- the reaction 1/3 [CuCl]3(g) + 1/2 H2(g) → Cu(s) + HCl(g): ωB97M-V with measured sublimation enthalpies (remark: this method missed its lab check) enthalpy change of the reaction at 298 K -0.05 eV
- the reaction MoO2(acac)2(g) + 7 CH3OH(g) → Mo(s) + 13/2 CO2(g) + 21/2 CH4(g), acac: acetylacetonate: ωB97M-V with measured sublimation enthalpies (remark: this method missed its lab check) enthalpy change of the reaction at 298 K -7.62 eV